With r²SCAN+rVV10, we obtain for one CO molecule in TiSi2O6 with an amorphous structure (at one cell's bottleneck, in a ring of 3 Ti, 3 Si and 6 O atoms, centred 2.06 Å from the nearest atom of the undisturbed glass, closest contact C to O 2.52 Å, at the transition state) (remark: a learned potential made the glass) a highest harmonic vibrational wavenumber of the guest in the rigid glass of 2130 cm⁻¹, a 2nd highest guest harmonic frequency in the frozen-host approximation of 280 cm⁻¹, a harmonic vibrational frequency of the guest's 3rd highest mode with the glass atoms frozen of 260 cm⁻¹, a 4th highest harmonic normal-mode frequency of the gas species with the glass network fixed of 250 cm⁻¹ and a 5th highest harmonic normal-mode frequency of the gas species with the glass network fixed of 190 cm⁻¹.

With r²SCAN+rVV10, we obtain for one Xe atom in amorphous SiO2 of ordinary density, built by bond switching (at one cell's bottleneck, in a ring of 7 Si and 7 O atoms, centred 2.19 Å from the nearest atom of the undisturbed glass, closest contact Xe to O 2.77 Å, at the transition state) (remark: the glass is a bond-switching model) a highest harmonic vibrational wavenumber of the guest in the rigid glass of 180 cm⁻¹ and a 2nd highest guest harmonic frequency in the frozen-host approximation of 140 cm⁻¹.